crystal  space group  method  result
cubic (NH4)2TeBr6  Fm-3m  r²SCAN+rVV10  mean Bader charge on nitrogen atoms -1.13 e; mean Bader charge on hydrogen atoms 0.49 e; mean Bader charge on tellurium atoms 1.43 e; mean Bader charge on bromine atoms -0.52 e
trigonal LaCu2P2  P-3m1  r2SCAN  mean Bader charge on lanthanum atoms 1.59 e; mean Bader charge on copper atoms 0.26 e; mean Bader charge on phosphorus atoms -1.06 e
LaSnS  P4/nmm  r²SCAN+rVV10  mean Bader charge on lanthanum atoms 1.76 e; mean Bader charge on tin atoms -0.42 e; mean Bader charge on sulfur atoms -1.33 e
triclinic Ca(H2SO4)2(HSO4)2  P-1  r²SCAN+rVV10  mean Bader charge on calcium atoms 1.71 e; mean Bader charge on hydrogen atoms 0.67 e; mean Bader charge on sulfur atoms 4.08 e; mean Bader charge on oxygen atoms -1.38 e
Mg5Ag6Zn  Immm  r2SCAN  mean Bader charge on magnesium atoms 1.56 e; mean Bader charge on silver atoms -1.32 e; mean Bader charge on zinc atoms 0.15 e
Fr2NaScF6  Fm-3m  r2SCAN  mean Bader charge on francium atoms 0.93 e; mean Bader charge on sodium atoms 0.92 e; mean Bader charge on scandium atoms 2.23 e; mean Bader charge on fluorine atoms -0.84 e
orthorhombic Pt2RhAl  Fmmm  r2SCAN  mean Bader charge on platinum atoms -0.87 e; mean Bader charge on rhodium atoms -0.46 e; mean Bader charge on aluminum atoms 2.20 e
CaSeO3  P21  r2SCAN  mean Bader charge on calcium atoms 1.65 e; mean Bader charge on selenium atoms 2.06 e; mean Bader charge on oxygen atoms -1.24 e
CoSn4  P4/mmm  r2SCAN  mean Bader charge on cobalt atoms -0.34 e; mean Bader charge on tin atoms 0.09 e
Rb2Sm2PaTe6  C2/m  r²SCAN+rVV10  mean Bader charge on rubidium atoms 0.80 e; mean Bader charge on samarium atoms 1.77 e; mean Bader charge on protactinium atoms 1.93 e; mean Bader charge on tellurium atoms -1.18 e
Zn2CrSbO6  P21/m  r²SCAN+U  mean Bader charge on zinc atoms 1.36 e; mean Bader charge on chromium atoms 1.91 e; mean Bader charge on antimony atoms 3.06 e; mean Bader charge on oxygen atoms -1.28 e
monoclinic Rb2K3IO6  C2/m  r2SCAN  mean Bader charge on rubidium atoms 0.84 e; mean Bader charge on potassium atoms 0.83 e; mean Bader charge on iodine atoms 3.52 e; mean Bader charge on oxygen atoms -1.28 e
tetragonal SrCo2GeAs  I4mm  r2SCAN  mean Bader charge on strontium atoms 1.40 e; mean Bader charge on cobalt atoms -0.06 e; mean Bader charge on germanium atoms -0.48 e; mean Bader charge on arsenic atoms -0.80 e
K2Be2Si6O15  Cmc21  r2SCAN  mean Bader charge on potassium atoms 0.89 e; mean Bader charge on beryllium atoms 1.77 e; mean Bader charge on silicon atoms 3.35 e; mean Bader charge on oxygen atoms -1.69 e
monoclinic Ca3Ni2As4  C2/m  r2SCAN  mean Bader charge on calcium atoms 1.42 e; mean Bader charge on nickel atoms -0.36 e; mean Bader charge on arsenic atoms -0.89 e
hexagonal Sc4InSnC2  P-6m2  r2SCAN  mean Bader charge on scandium atoms 1.65 e; mean Bader charge on indium atoms -1.08 e; mean Bader charge on tin atoms -1.04 e; mean Bader charge on carbon atoms -2.23 e